First-principles data

Formula & Space group & Case & Functional & Remark & Result & lab value \\
\hline
MgCd2Sn & P4/mmm & - & HSE06 & - & formation energy per atom -0.04 eV/atom & - \\
ZnPd3Ca2 & No. 166 & - & PBEsol & - & lowest optical-branch frequency at the BZ center (negative for an imaginary mode) 77.42 cm⁻¹; basal-plane resistivity due to electron-phonon scattering at 300 K 12.27 micro-ohm cm; c-axis resistivity due to electron-phonon scattering at 300 K 6.558 micro-ohm cm; electron-phonon mass enhancement parameter λ 0.158; mean free path of electrons at 300 K 20.09 nm & - \\
Na2TiO3 & C2/c & - & r2SCAN & without LO-TO splitting & highest-frequency Γ mode without LO–TO splitting 798 cm⁻¹ & - \\
ScAl3N4 & Amm2 & -0.8% uniaxial strain along [010] & PBEsol & - & computed E_gap 2.82 eV & - \\
Au2IrCoSr8 & No. 139 & - & BLYP & doubtful & spin polarization near E_F -43.40 %; largest atomic spin magnetic moment 0.726 μ_B & - \\
ordered GaTe0.25S0.75 & No. 156 & - & r2SCAN+D3(BJ) & - & lowest optical-branch frequency at the BZ center (negative for an imaginary mode) 20.59 cm⁻¹ & - \\
Te & No. 65 & - & r2SCAN+D3(BJ) & doubtful: the cell's symmetry or starting geometry may have kept it from a lower structure & D_calc 6.674 g/cm^3; mean NN distance 3.142 Å; cell parameter a 4.361 Å; lattice constant b 4.634 Å; c 3.142 Å; average Te-site bond length (first coordination sphere) 3.142 Å & Te (hexagonal (trigonal symmetry), P3121): density = 6.24 g/cm³ (298 K) \\
CaSr2SbBrCl2 & No. 123 & - & PBEsol+D3 & - & θ_D from elastic constants 243.0 K & - \\